DFT results

DD-RSH-CAM predicts that Ta in an interstitial position (Ta_i) in Al7ScN8 in No. 8 (chemically ordered alloy) has a minimum Ta–N interatomic distance in charge state -1 of 2.08 Å and a minimum Ta–N interatomic distance in charge state -3 of 2.09 Å.